First-principles data

When the (H_i–N_O) defect complex in m-HfO2 (3-fold Hf-coordinated O site, mean distance 2.08 Å, total magnetic moment 1 μB for q = +3 and 0 μB for q = +2, metastable configuration for q = +2) is calculated with r²SCAN + one-dimensional multiphonon theory with HSE06 coupling (remark: one charge is never the lowest (negative U); it has rearranged away from the named sites; the pair isn't bound at some charges; the host also self-traps holes; from an extrapolated curve; the repulsion is overstated; such values missed their lab check badly, and real capture can be far faster), the direct multiphonon capture cross-section at 300 K (hole capture at charge +2) is 4e-21 cm².